Relaxed structures from a DFT study of interstitial N near the interface of SiO2 on Si3N4

They can include metastable forms and reference structures, such as a clean host or a free molecule. Learned potentials proposed many of the starting structures, and made any amorphous part.

A periodic cell (H22N163O150Si194, net moment 1 μB), relaxed in HSE06:
529
Lattice="11.3 11.3 0 -11.3 11.3 0 0.0291 0.0511 25.4063" pbc="T T T"
Si 1.031 19.253 0.002
O 6.286 10.151 0.127
Si 6.844 8.629 0.218
O -5.015 10.143 0.156
Si -4.445 8.626 0.256
Si -8.097 9.728 0.334
Si 3.201 9.729 0.301
O -0.811 10.585 0.326
O -2.287 17.181 0.331
O -2.303 5.895 0.365
N 1.777 6.467 0.351
N -0.594 7.865 0.438
O 10.463 10.583 0.376
N 1.78 17.784 0.364
N -0.598 19.174 0.44
Si -1.674 2.245 0.742
Si -1.677 13.554 0.699
O 4.991 5.908 0.762
N -7.119 8.365 0.832
N 4.175 8.363 0.789
O 4.992 17.217 0.796
N 1.665 9.265 0.878
N 1.664 20.573 0.912
O -0.228 2.946 0.985
O -0.229 14.255 0.951
Si 1.139 2.02 1.096
N -7.535 11.142 1.116
N 3.765 11.144 1.084
Si 1.143 13.335 1.064
Si -5.181 16.079 1.055
Si 6.124 16.093 1.088
N -3.016 3.088 1.315
Si 3.467 3.827 1.332
Si -5.803 10.908 1.305
Si 5.497 10.91 1.28
N -3.009 14.395 1.298
Si 3.47 15.143 1.337
Si -1.303 6.611 1.413
Si -1.305 17.905 1.391
N -5.037 12.333 1.632
N 6.261 12.331 1.633
O -8.75 13.837 1.695
O 2.542 13.856 1.687
N -6.221 14.805 1.714
N 5.079 14.811 1.726
N -4.685 7.962 1.84
N 6.598 7.959 1.795
N -2.043 12.173 1.829
Si -0.687 11.131 1.883
Si 10.612 11.123 1.932
N 9.262 12.178 1.901
N -0.112 5.499 2.009
Si 1.504 6.125 1.97
N -0.104 16.817 2.013
Si 1.516 17.445 1.986
Si -3.531 12.899 2.084
Si 7.761 12.893 2.11
N 0.669 12.188 2.213
N 0.665 0.882 2.259
N 2.7 4.96 2.339
N 2.709 16.275 2.349
N -4.197 5.28 2.437
Si -6.276 8.416 2.392
Si 5.008 8.411 2.351
N -4.203 16.571 2.396
Si 1.29 9.191 2.573
Si 1.304 20.501 2.617
Si -5.788 13.458 2.726
Si 5.503 13.454 2.726
Si -3.278 3.89 2.824
N 5.188 10.046 2.788
N -6.103 10.054 2.821
Si -3.274 15.197 2.808
N -2.162 7.111 2.895
H -1.042 9.06 2.941
N -0.329 9.775 2.854
Si -7.553 11.019 2.912
Si 3.743 11.014 2.879
Si -3.944 18.21 2.908
N -2.187 18.392 2.852
N -0.321 21.071 2.908
Si -3.917 6.92 2.962
H -1.027 20.346 2.968
N 1.448 7.539 3.076
N 1.469 18.846 3.106
H 3.529 6.936 3.416
N 7.05 13.848 3.429
N -4.232 13.851 3.419
Si -0.334 4.598 3.461
N 2.368 10.182 3.509
Si -0.33 15.923 3.464
H 3.592 18.216 3.498
N 4.344 7.479 3.643
N -8.919 10.184 3.562
N -6.993 12.569 3.641
N 4.293 12.557 3.629
N -1.818 3.828 3.75
N -6.905 7.487 3.707
N 0.863 14.727 3.746
N -1.812 15.143 3.744
N 0.868 3.413 3.752
Si 2.366 4.234 3.85
Si 0.696 12.996 3.825
Si 0.713 1.682 3.882
Si 2.367 15.538 3.851
H -1.575 13.192 4.112
H -1.586 1.686 4.201
N -0.845 12.582 4.446
Si -1.658 6.71 4.524
N 6.74 7.341 4.513
Si -1.698 18.009 4.482
N -0.771 1.247 4.595
N -0.159 5.981 4.64
N -4.487 7.387 4.588
N -0.179 17.312 4.649
N 2.393 5.662 4.731
Si 1.314 6.907 4.72
Si 1.32 18.213 4.749
N 2.384 16.953 4.751
N -9.323 12.43 4.94
N 1.947 12.444 4.897
N 3.412 3.52 4.997
N 3.434 14.82 4.976
N -2.88 5.552 5.094
Si 5.168 7.178 5.112
Si 1.874 10.721 5.09
Si -7.765 13.161 5.115
Si 3.515 13.157 5.098
N -2.916 16.835 5.064
Si -6.066 7.203 5.174
Si -9.378 10.708 5.177
H -3.855 13.739 5.195
H 7.4 13.773 5.206
Si -2.278 4.021 5.463
Si -2.284 15.334 5.464
N 0.311 10.414 5.669
N -2.168 19.105 5.7
N -2.039 7.769 5.842
Si -1.027 11.607 5.776
Si -3.595 18.133 5.843
N 0.41 21.65 5.84
Si -3.52 6.842 5.919
Si 10.368 11.522 5.909
Si 3.28 4.979 5.96
N 4.839 5.646 6.003
N -3.212 13.994 5.955
N 8.044 14.027 5.963
Si 3.317 16.273 5.953
N 4.872 16.953 6.016
N 1.811 7.691 6.206
N 3.034 10.146 6.242
N 8.877 10.731 6.221
N 1.86 18.972 6.246
N -8.169 10.13 6.278
N -2.382 10.671 6.274
H -0.5 5.05 6.394
H -5.679 10.662 6.405
H 5.521 10.657 6.416
H -0.58 16.444 6.444
N 4.988 8.253 6.497
N -6.248 8.245 6.595
N -1.163 4.341 6.68
N -7.058 12.841 6.669
N 4.163 12.831 6.677
N -1.215 15.705 6.717
Si -7.954 8.507 6.848
Si 3.301 8.519 6.774
Si -2.19 20.391 6.751
Si -2.005 9.073 6.888
Si -6.944 11.136 6.961
Si 4.255 11.127 6.966
N -0.578 12.148 7.316
N -4.339 17.879 7.345
N 2.262 5.168 7.371
N -4.291 6.543 7.398
Si 0.349 10.637 7.376
N 2.321 16.436 7.376
Si -5.521 16.582 7.412
Si 5.798 16.561 7.429
N -0.572 0.699 7.491
Si -3.811 13.798 7.542
N 7.543 9.212 7.603
Si 7.47 13.788 7.553
N -5.211 14.863 7.638
Si 0.458 21.761 7.593
Si 1.803 6.786 7.736
N -3.602 9.153 7.742
Si 7.943 10.905 7.705
N 6.06 14.837 7.653
Si 6.245 8.149 7.785
Si -3.304 10.886 7.752
Si 1.825 18.038 7.751
N -0.865 20.421 7.82
Si -4.966 8.121 7.859
N -0.54 9.277 7.945
N -4.462 12.185 7.923
N 6.777 12.182 7.911
N 1.622 11.512 8.14
N -9.518 11.678 8.109
Si 4.677 13.837 8.084
Si -6.596 13.868 8.071
N 0.571 14.469 8.246
N 0.577 3.162 8.26
Si -1.057 3.791 8.255
N 3.134 7.695 8.312
Si -1.068 15.104 8.27
Si 0.581 1.496 8.405
Si 0.528 12.802 8.397
N 3.143 18.946 8.38
N -2.35 2.675 8.483
N -2.363 13.995 8.503
Si 1.955 4.062 8.63
Si 1.961 15.345 8.626
N 4.201 10.85 8.694
N -6.98 10.913 8.697
N 4.895 5.558 8.833
N 0.455 18.03 8.844
N 0.566 6.939 8.945
N -8.001 14.42 8.873
N 3.259 14.359 8.882
N 4.929 16.826 8.859
N 1.207 20.678 8.852
Si -0.15 19.614 9.08
N -2.399 11.141 9.192
N 8.847 11.1 9.158
Si 5.655 11.672 9.225
Si 0.235 8.598 9.3
Si -5.558 11.73 9.252
Si 4.278 7.03 9.419
N 5.588 8.165 9.427
Si 2.585 10.97 9.428
Si -8.535 11.272 9.407
N -5.675 8.144 9.468
Si 9.47 12.669 9.497
Si 4.321 18.29 9.453
N -1.09 4.846 9.611
Si -1.877 12.741 9.571
H -6.011 16.32 9.595
H 5.318 16.268 9.608
N -6.156 13.215 9.713
N 5.098 13.158 9.711
N -1.132 16.072 9.694
N 1.684 9.549 9.862
N -9.355 9.758 9.879
N -0.157 1.226 9.966
N -0.199 12.577 9.964
H -1.887 4.724 10.216
N 1.713 4.829 10.168
Si 0.24 5.73 10.209
N 1.728 16.105 10.175
Si 0.226 16.935 10.231
N -4.803 10.663 10.307
N 6.454 10.657 10.292
Si 3.569 13.584 10.417
Si -7.665 13.701 10.435
H -1.827 15.77 10.36
Si 8.047 11.18 10.649
Si -3.212 11.165 10.686
N 2.411 12.287 10.671
N -8.815 12.418 10.732
Si -5.411 9.149 10.835
Si 5.862 9.143 10.815
N -0.346 19.924 10.774
N -0.397 8.681 10.893
N 8.504 12.854 10.917
N 3.86 6.522 11.021
H -2.498 7.032 11.044
N -2.837 12.867 10.973
N 3.899 17.767 11.045
H -2.466 18.364 11.005
Si 2.933 5.061 11.35
Si 0.69 0.887 11.372
Si 0.662 12.162 11.365
Si 2.952 16.305 11.354
Si 1.192 20.485 11.387
Si 1.171 9.216 11.461
N 3.683 14.76 11.717
N -7.577 14.854 11.72
Si -1.292 18.834 11.75
N -0.125 6.254 11.845
Si -1.325 7.535 11.77
N -0.122 17.531 11.847
O 7.048 8.742 11.892
O -4.229 8.756 11.915
N -6.804 9.165 11.907
N 4.478 9.185 11.901
N -10.322 10.652 12.204
N 8.715 10.75 12.201
N -2.566 10.761 12.246
Si -7.508 7.629 12.306
Si 3.773 7.656 12.311
N 0.949 10.68 12.271
N 2.047 19.3 12.322
N 2.043 8.029 12.402
Si 9.112 12.464 12.439
Si -2.199 12.476 12.489
N -0.482 1.588 12.581
N -0.497 12.907 12.588
O 2.243 5.44 12.782
O 2.254 16.714 12.777
Si 1.157 6.632 12.936
O 5.607 16.042 12.937
O -5.639 16.057 12.947
Si 1.175 17.91 12.917
Si -3.84 9.943 13.001
Si 7.445 9.938 12.968
N -5.19 11.067 13.027
N 6.105 11.069 13.014
N -1.687 8.165 13.32
Si -6.662 10.24 13.302
Si 4.629 10.253 13.3
Si 4.542 14.828 13.257
Si -6.735 14.873 13.265
N -1.643 19.491 13.289
H -1.117 8.98 13.519
O -8.014 11.117 13.478
O 3.276 11.125 13.507
H -1.11 20.335 13.464
O 8.068 12.949 13.613
O 5.436 13.545 13.593
O -5.877 13.555 13.581
N 4.685 7.07 13.743
Si -9.569 10.728 13.742
O -3.248 12.953 13.658
N -6.64 7.058 13.755
Si 1.715 10.752 13.787
Si -5.286 5.964 13.916
O -3.843 6.758 13.893
Si -4.777 12.456 13.944
Si 6.546 12.45 13.928
Si -5.25 17.294 13.91
O -3.798 18.07 13.871
Si 0.138 1.872 14.123
Si 0.13 13.191 14.129
O 1.198 3.08 14.198
O 1.188 14.399 14.205
O 0.843 6.899 14.514
Si -2.882 7.944 14.521
O 0.879 18.194 14.494
Si -2.845 19.262 14.496
O 3.616 3.751 14.614
N -3.718 9.447 14.65
N 7.597 9.448 14.619
O -10.342 11.849 14.572
O 0.95 11.882 14.611
O 3.61 15.024 14.614
O 1.555 20.711 14.624
O 1.52 9.442 14.678
N -6.435 9.555 14.888
N 4.876 9.562 14.883
O -1.032 2.124 15.183
Si -6.764 7.929 15.244
Si 4.538 7.936 15.234
O -1.041 13.45 15.189
O -5.097 5.164 15.322
O -5.063 16.499 15.32
Si 2.26 3.296 15.416
O 6.448 11.84 15.443
Si 2.254 14.594 15.423
Si 1.557 19.332 15.447
Si 1.544 8.037 15.453
O -4.893 11.842 15.458
Si -5.002 10.204 15.623
Si 6.319 10.204 15.606
O 3.067 7.648 15.81
O 3.071 18.944 15.84
O -2.147 19.076 15.938
O -2.18 7.759 15.96
O -8.867 13.176 16.234
O -5.647 7.406 16.323
O 5.643 7.419 16.33
O 2.427 13.182 16.253
O 1.548 4.371 16.452
O 1.548 15.677 16.455
Si -4.957 5.973 16.71
Si -4.945 17.297 16.715
Si -1.042 1.977 16.784
O -0.782 5.797 16.832
Si -1.05 13.294 16.79
O -0.774 17.112 16.825
O 0.839 8.246 16.881
O 0.837 19.569 16.863
Si -1.99 6.787 17.234
O -5.142 9.977 17.232
O 6.185 9.984 17.218
O 8.769 12.849 17.165
O -2.539 12.858 17.16
Si -1.973 18.115 17.225
O 0.106 0.956 17.256
O -3.464 6.094 17.328
O 0.095 12.275 17.273
O -3.454 17.441 17.333
Si 0.225 4.664 17.392
Si -9.588 12.2 17.367
Si 1.7 12.202 17.38
Si 0.225 15.975 17.39
O -0.702 3.361 17.498
O -9.308 10.581 17.484
O 1.968 10.581 17.497
O -0.713 14.68 17.504
O -5.796 16.435 17.741
O 5.483 16.435 17.746
Si 1.22 9.255 18.104
Si 1.238 20.561 18.097
O -6.605 14.104 18.389
O 4.698 14.103 18.392
Si -3.314 13.089 18.546
Si 7.99 13.097 18.547
Si -5.457 10.776 18.613
Si 5.855 10.779 18.599
O -4.009 14.552 18.599
O 7.292 14.558 18.59
O -1.609 18.831 18.646
O -1.635 7.505 18.656
O -0.209 9.691 18.736
O 4.401 11.471 18.746
O -4.452 12.003 18.701
O 6.853 12.01 18.704
O -9.022 12.883 18.724
O 2.28 12.874 18.737
Si -5.481 15.217 18.738
Si 5.818 15.22 18.741
O -0.182 21.009 18.741
O -6.908 11.474 18.761
O 0.594 5.069 18.896
O 0.603 16.388 18.889
Si 3.845 12.945 19.137
Si -7.462 12.951 19.138
O 2.092 8.399 19.197
O 2.107 19.701 19.189
Si -1.323 8.837 19.546
Si -1.302 20.157 19.548
O -2.238 12.785 19.703
O 9.061 12.804 19.712
O -2.742 9.562 19.777
O 8.576 9.58 19.769
O -5.263 9.838 19.924
O 6.051 9.837 19.908
O 3.821 6.551 20.209
O -5.557 15.928 20.177
O 5.755 15.939 20.178
O 3.839 17.872 20.22
Si 0.732 4.956 20.499
Si 2.494 7.462 20.477
Si 0.746 16.267 20.489
Si 2.506 18.775 20.482
O 1.835 3.8 20.735
O -7.384 13.402 20.684
O 3.929 13.402 20.682
O 1.852 15.112 20.721
Si 7.377 9.84 20.843
O 1.3 6.431 20.914
Si -3.933 9.836 20.856
O 1.313 17.74 20.912
Si 4.828 5.606 21.079
O -0.703 8.733 21.054
Si 4.843 16.917 21.085
O -0.69 20.058 21.06
Si -2.33 12.279 21.236
Si 8.969 12.289 21.242
O -0.651 4.531 21.286
O -0.641 15.837 21.267
Si 3.125 3.232 21.524
O -3.637 11.321 21.486
O 7.669 11.32 21.485
Si 3.14 14.541 21.512
O -1.068 11.346 21.608
O 10.241 11.367 21.611
O 2.862 8.442 21.723
O 2.86 19.756 21.733
O 3.992 4.53 21.962
O -5.514 6.537 21.99
O 5.777 6.537 21.967
O -4.044 8.711 22.016
O 7.265 8.704 21.992
O -2.331 13.697 22.019
O 8.954 13.702 22.036
O 4.002 15.839 21.958
Si -0.474 9.943 22.14
Si -0.461 21.267 22.149
O 1.103 10.25 22.365
O -10.184 10.27 22.381
Si -1.256 14.846 22.438
Si -1.266 3.544 22.461
O -8.653 13.755 22.833
O 2.66 13.772 22.822
Si -4.499 7.405 22.888
Si 6.798 7.401 22.859
O -0.029 2.675 23.008
Si -9.122 9.208 22.982
Si 2.171 9.197 22.964
O -0.013 13.989 22.987
O -3.223 6.486 23.289
O -3.228 17.781 23.263
O -1.183 9.452 23.502
O -1.167 20.789 23.516
Si 1.39 2.932 23.699
O -1.985 4.326 23.686
Si 1.402 14.252 23.682
O -1.983 15.626 23.656
O 1.431 4.611 23.756
O 1.26 8.141 23.798
O 1.441 15.931 23.753
O 1.261 19.459 23.816
O 3.651 6.534 24.003
O 3.66 17.853 24.025
O -8.095 9.827 24.087
O 3.198 9.831 24.056
Si -2.979 5.357 24.439
N -5.201 7.788 24.404
N 6.089 7.789 24.369
Si -2.978 16.652 24.411
Si 2.518 5.497 24.588
Si 2.521 16.816 24.597
H -1.765 13.129 24.73
H 9.542 13.096 24.78
O 1.474 1.888 24.936
O 1.491 13.202 24.912
O -4.385 4.756 25.026
O -4.383 16.045 24.995
Si 4.69 7.158 25.118
Si -1.354 9.265 25.094
Si -1.36 20.574 25.102
O 3.327 4.227 25.191
Si -6.606 7.166 25.15
O 3.331 15.546 25.197
O 8.419 8.878 25.332
Si 1.061 7.987 25.389
O -2.873 8.888 25.364
